DFT results

With PBE+D3(BJ), we obtain for CdZn3O4 (cadmium zinc oxide) in Cm a conduction-band effective mass of 0.10 m_0.